Simulation summary

Ti2PbO6 (P-31m); r2SCANh; r2SCANh band gap: 2.30 eV; minimum direct gap minus fundamental gap from r2SCANh: 0.40 eV
Zn5Ni24VO30 (C2/m); r2SCANh; r2SCANh band gap: 1.41 eV